Calculated properties

rhombohedral lanthanum aluminate, magnesium–vacancy defect pair (Mg_Al–v_O), in its lowest form at each charge / DD-r2SCAN (remark: rough, as the host's stress is far from linear; not checked against measurements) / pressure dependence of the (+1/0) level above EV, d(ET − EV)/dP 0 meV/GPa / d(EC − ET)/dp, +1/0 level -8 meV/GPa